DFT results

PBE predicts that tetragonal VHfO₄ (I4̄m2) (remark: doubtful: it includes the strain energy of another functional's geometry) has a ΔE_f of -2.9 eV atom⁻¹.